Computed values

formula; space group; system; functional; ΔH_f [eV atom⁻¹]
monoclinic Ba₂GeO₃; No. 11; -; r²SCAN; -2.37
monoclinic GeMnN₅Si₂; No. 8; -; r²SCAN; -0.69
monoclinic Au₂O₃Zn₂; No. 12; -; r²SCAN; -0.93
cubic CaMg₇Si₄; No. 215; -; r²SCAN; -0.22
rhombohedral MnNiS₂; No. 160; -; r²SCAN+rVV10; -0.69
hexagonal SiTi₂Zn₃; No. 194; -; r²SCAN; -0.33
monoclinic CuRu₂Sn; No. 11; nonmagnetic calculation; r²SCAN; 0.01
MnInO(AsO4); Cc; -; r²SCAN+U+rVV10; -1.78
orthorhombic GeHfPd; No. 62; -; r²SCAN; -0.86
rhombohedral As₂CuSn₂; No. 166; -; rev-vdW-DF2; 0.03
Nb2SeS2; Cmcm; -; r²SCAN+rVV10; -1.20
Na10Ni7Al12O36; C2/m; -; r²SCAN; -2.29
CuZr2O5; P-1; -; r²SCAN; -2.94
MgZnS2; P21/c; -; r²SCAN+rVV10; -1.23
orthorhombic O₇OsSb₂; No. 52; -; r²SCAN+rVV10; -1.30
monoclinic AlInO; No. 6; -; r²SCAN; -1.77